DFT results

[r2SCAN+rVV10] hexagonal Ru(0001) grown on β-Mn-type Mo3Al2C(100): interface separation energy = 4.59 J/m2, shortest nearest-neighbor distance across the interface = 2.07 Å, contact potential difference = 0.837 eV
[r2SCAN+rVV10] cubic GaP(100) grown on cubic LaAlO3(100), lattice match 3: interface separation energy = 1.44 J/m2, shortest nearest-neighbor distance across the interface = 1.85 Å, interface dipole Δ = 1.77 eV
[r2SCAN+rVV10] I41/amd Sn(100) on P-62m Pt2Ge(11-21): interface separation energy = 1.93 J/m2, shortest nearest-neighbor distance across the interface = 2.65 Å, contact potential difference = -1.17 eV
[r2SCAN+rVV10] cementite-type Cr3C(010) grown on β′-TaRu(110), lattice match 2: interface separation energy = 5.67 J/m2, shortest nearest-neighbor distance across the interface = 2.34 Å, contact potential difference = -0.274 eV
[r2SCAN+rVV10 with HSE06 band edges] cubic SrPd2(111)/hexagonal WSe2(0001) (remark: this method failed a lab check: a barrier's change between two metals on one substrate): Schottky barrier height for electrons = 0.342 eV, Schottky barrier height for holes = 1.07 eV
[r2SCAN+rVV10] hexagonal FeSn(0001) grown on fcc Au(111): interface separation energy = 2.37 J/m2, shortest nearest-neighbor distance across the interface = 2.70 Å, contact potential difference = -0.590 eV
[r2SCAN+rVV10 with HSE06 band edges] P3121 AlPO4(10-10) on P42/mnm Bi2MgO6(101): valence band discontinuity ΔEv (positive if higher in AlPO4) = -2.47 eV, conduction band discontinuity ΔEc (positive if higher in AlPO4) = 4.30 eV
[DFT (r2SCAN)] AlPa3 in #221: cell volume per atom = 23 Å^3/atom